Simulation summary

AsPS3 [Pc] by DFT (LDA) (remark: doubtful: it relaxed to a cell whose proportions differ from the given one's by over 8%) -> atomic volume 20.3 Å^3/atom
Mo3TiN4 [P-3m1] by DFT (LDA) -> formation energy -1.15 eV per atom
CsRbSrSe2O8 [R3m] by DFT-PBEsol (remark: doubtful) -> harmonic mean of the directional hole effective masses 6.189 m_0
InRuZr2 [P4/mmm], at 16 GPa by WC -> atomic volume 17.6 Å^3/atom